DFT results

| Compound | Space group | System | Functional | Remark | Result |
|---|---|---|---|---|---|
| Ca-Au-In compound CaAu2In2 | P-1 | Cd_In (5-fold site), 1 of 12 replaced | DFT-r2SCAN | - | electronic DOS in a window of about ±0.4 eV centered on the Fermi energy 0.285 states/eV per atom |
| BaSr2Y3Ag3In3 | Imm2 | - | DFT-PBEsol | - | electronic DOS in a window of about ±0.4 eV centered on the Fermi energy 0.679 states/eV per atom; enthalpy of mixing ΔH_mix from the F-43m end members SrYAgIn and BaYAgIn 3.195 meV/atom |
| Mg-Au-In compound MgAu6In | P-6m2 | - | optB88-vdW | doubtful | electronic DOS in a window of about ±0.4 eV centered on the Fermi energy 0.342 states/eV per atom |
| La-Pd-Cu compound La3PdCu3 | Imm2 | V_Cu (q = 0) (next to 2 Cu), 35 atoms per supercell | DFT-r2SCAN | - | electronic DOS in a window of about ±0.4 eV centered on the Fermi energy 0.828 states/eV per atom |
| titanium molybdenum silicide TiMoSi4 | C2/m | - | HSE03 | - | electronic DOS in a window of about ±0.4 eV centered on the Fermi energy 0.375 states/eV per atom |
| Ti-Ag-Zn compound Ti12AgZn3 | P4/mmm | Ga_Zn (site 1 of 2), 1 of 6 replaced | DFT-r2SCAN | - | electronic DOS in a window of about ±0.4 eV centered on the Fermi energy 1.205 states/eV per atom |
| scandium manganese cobalt carbide ScMnCo2C | P4/mmm | - | DFT-PBEsol | - | electronic DOS in a window of about ±0.4 eV centered on the Fermi energy 0.776 states/eV per atom; near-E_F spin polarization -44.98 %; maximum atom-resolved spin moment 1.204 μB; MCA energy (positive for easy-axis anisotropy) -0.072 meV/atom; K_MCA (> 0 for an easy axis) -1.051 MJ/m³; M_orb for the most magnetic atomic species 0.038 μB |
| YHfSb | P4/nmm | neutral Y-on-Hf antisite, 24-atom cell | DFT-r2SCAN | - | electronic DOS in a window of about ±0.4 eV centered on the Fermi energy 0.703 states/eV per atom |
| Ni-Fe-Cu compound Ni3Fe2Cu3 | Cmmm | - | DFT-r2SCAN | - | electronic DOS in a window of about ±0.4 eV centered on the Fermi energy 0.708 states/eV per atom; near-E_F spin polarization -59.58 %; Hill-averaged shear modulus G_H 67.16 GPa; E_VRH 179.5 GPa; largest normal-mode wavenumber at the simulation cell's Brillouin-zone center 282.8 cm^-1; maximum atom-resolved spin moment 3.164 μB |
| SiGe2Sb3Te9 | Cm | - | rev-vdW-DF2 | - | electronic DOS in a window of about ±0.4 eV centered on the Fermi energy 0.484 states/eV per atom; enthalpy of mixing ΔH_mix from the R3m end members GeSbTe3 and SiSbTe3 -2.662 meV/atom |
| Pt4S6SeTe | P3m1 | - | r2SCAN+D3(BJ) | - | electronic DOS in a window of about ±0.4 eV centered on the Fermi energy 0.177 states/eV per atom |
| Ta-W-Mo compound TaW3Mo4 | Pmmm | V_Mo (q = 0) (next to 8 W), 32 atoms per supercell | DFT-r2SCAN | - | electronic DOS in a window of about ±0.4 eV centered on the Fermi energy 0.485 states/eV per atom |